First-principles data

amorphous HfO2 surface bearing 6.7 OH groups per nm², reaction O-H* + ZnEt2 → O-ZnEt* + C2H6 (ZnEt2 = diethylzinc), A = 1.19 nm² per cell by ωB97M-V//r2SCAN+rVV10 (remark: r2SCAN+rVV10 missed its lab check on barriers; one patch of a glass that a learned potential made) -> activation barrier relative to the adsorbed state 0.83 eV, transition-state energy referenced to the reactants at infinite separation -0.27 eV